## TiVCSi in P-3m1
PET-OMAD-S (machine-learned potential) results
heat of formation: -0.77 eV atom⁻¹

## GaAlN2 (gallium aluminum nitride) in R3m
DFT-PBEsol results
shear sound speed (polycrystalline): 4.867 km/s
θ_D from the mean sound velocity: 725.7 K

## Cs2CaO2 (cesium calcium oxide) in P-3m1
hybrid DFT (HSE06) results
theoretical lowest direct bandgap: 2.454 eV

## ScAlN2 (scandium aluminum nitride) in Cm, in the ScGaN2 lattice
mBJ results
theoretical lowest direct bandgap: 4.059 eV

## intermetallic Ba2MgAl7 in P-4m2
DFT (r2SCAN) results
basal-plane resistivity due to electron-phonon scattering at 300 K: 16.92 μΩ cm
phonon-limited resistivity along the c axis at 300 K: 126.3 μΩ cm
EPC constant λ: 0.227
average distance an electron travels between collisions at 300 K: 14.05 nm

## AlSiCN in P3m1, biaxial ε_∥ = -2.4%, (0001) plane
DFT (r2SCAN) results
theoretical electronic band gap: 3.53 eV

## GaAl2InAs2PSb in Pm
r2SCAN+rVV10 results
remark: doubtful: it includes the strain energy of another functional's geometry
excess enthalpy over a mechanical mixture of Pm GaAl3As2PSb and Pm GaIn3As2PSb: 0.322 meV per atom

## AlIn2GaTe2SeS in Cm
rVV10 results
CBM effective mass: 0.12 m_0

## intermetallic PtAg in P-6m2
vdW-DF3-opt1 results
heat of formation: -0.04 eV atom⁻¹

## Ba2AgAuO4 (barium silver gold oxide) in C2/m
PET-OMAD-S (machine-learned potential) results
V/N: 17.6 A^3/atom

## LaY5Mo2O12 in P1
hybrid DFT (HSE06) results
heat of formation: -3.19 eV atom⁻¹

## CdHg2Zn2S5 (cadmium mercury zinc sulfide) in R3m
DFT (r2SCAN) results
harmonic mean of the directional hole effective masses: 0.304 m_0

## In4NSb3 in Amm2
MS2 results
density of electronic states g(E) within roughly 0.2 eV on either side of the Fermi level: 0.295 states/eV per atom

## GaAl2As3 in Immm
DFT-PBEsol results
density of electronic states g(E) within roughly 0.2 eV on either side of the Fermi level: 0.473 states/eV per atom
G_Hill: 26.57 GPa
Hill Young's modulus E_H: 72.24 GPa
Poisson's ratio (Hill): 0.360
polycrystalline longitudinal sound velocity: 4.799 km/s
shear sound speed (polycrystalline): 2.247 km/s

## Pt3S2Se4 in P3m1
rev-vdW-DF2 results
remark: without LO-TO splitting
highest Γ-point phonon frequency: 309 cm^-1

## CsNaO in P4/nmm
hybrid DFT (HSE06) results
theoretical lowest direct bandgap: 2.607 eV